Crystal; Symmetry; Case; Method; Result; expt.
Pd3 Te2; Ia-3d; -; DFT (r2SCAN); "density ρ 8.62 g/cm3; decomposition energy (negative if stable) 189 meV/atom; cohesive energy of the solid 3.58 eV/atom; DOS at the Fermi level 0.62 per eV per atom"; Pd3 Te2 (Rh3Te2 type, Cmcm): density = 9.87 g/cm³ (X-ray density, X-ray diffraction)
Br1 Cr1 Te1; I4₁md; -; r2SCAN+rVV10; "density ρ 5.44 g/cm3; decomposition energy (negative if stable) 7 meV/atom; cohesive energy of the solid 3.31 eV/atom"; -
Mg2 N3 Nb1; P-3m1; -; DFT (r2SCAN); "density ρ 4.69 g/cm3; decomposition energy (negative if stable) 219 meV/atom; cohesive energy of the solid 5.06 eV/atom; DOS at the Fermi level 0.32 per eV per atom"; -
Hf3 In1 N5; P2₁/m; -; DFT (r2SCAN); "density ρ 10.19 g/cm3; decomposition energy (negative if stable) 54 meV/atom; cohesive energy of the solid 6.47 eV/atom"; -
Ca2 S4 Sn1; Pmn2₁; -; r2SCAN+rVV10; "density ρ 2.99 g/cm3; decomposition energy (negative if stable) 110 meV/atom; cohesive energy of the solid 4.42 eV/atom"; Ca2 S4 Sn1 (orthorhombic, Pnma): density = 2.9256 g/cm³ (calculated from X-ray cell)
Pt2SnVSe6; P21/m; -; r2SCAN+rVV10; "density ρ 7.89 g/cm3; decomposition energy (negative if stable) 47 meV/atom; cohesive energy of the solid 4.26 eV/atom; DOS at the Fermi level 0.19 per eV per atom"; -
In1 O6 Rh1 V1; P-1; -; DFT (r2SCAN); "density ρ 5.17 g/cm3; decomposition energy (negative if stable) 127 meV/atom; cohesive energy of the solid 5.00 eV/atom"; -
Ge1 Nb1 O6 Sc1; P-1; -; DFT (r2SCAN); "density ρ 5.28 g/cm3; decomposition energy (negative if stable) 37 meV/atom; cohesive energy of the solid 6.30 eV/atom"; -
Cu10Fe2Sc11ZrO25N; Pm; -; r2SCAN+U; "density ρ 4.62 g/cm3; decomposition energy (negative if stable) 60 meV/atom"; -
Ir9 Te2; P-31m; no spin; DFT (r2SCAN); "density ρ 13.56 g/cm3; cohesive energy of the solid 6.11 eV/atom; DOS at the Fermi level 0.596 per eV per atom"; -
Al1 Ga1 O5 Pt1; P2/m; -; DFT (r2SCAN); "density ρ 7.16 g/cm3; decomposition energy (negative if stable) 24 meV/atom; cohesive energy of the solid 5.19 eV/atom"; -
Ge5Se4S; C2/m; -; r2SCAN+rVV10; "density ρ 5.07 g/cm3; decomposition energy (negative if stable) 9 meV/atom; cohesive energy of the solid 3.66 eV/atom"; -
Au1 Sr1 Ta3; Pmma; -; DFT (r2SCAN); "density ρ 11.57 g/cm3; decomposition energy (negative if stable) 89 meV/atom; cohesive energy of the solid 6.06 eV/atom; DOS at the Fermi level 0.93 per eV per atom"; -
PtZrIrS5; P-1; -; r2SCAN+rVV10; "density ρ 6.64 g/cm3; decomposition energy (negative if stable) 112 meV/atom; cohesive energy of the solid 5.28 eV/atom"; -
boric oxide (B₂O₃); Cc; -; DFT (r2SCAN); "density ρ 3.27 g/cm3; decomposition energy (negative if stable) 114 meV/atom; cohesive energy of the solid 6.61 eV/atom"; "B2O3 (amorphous): density = 1.8 g/cm³; B2O3 (phase not stated): cohesive energy = 6.467 eV per atom (heats of formation)"
Cu1 Lu2 O4; I4/mmm; -; r2SCAN+U; "density ρ 9.65 g/cm3; decomposition energy (negative if stable) 84 meV/atom"; -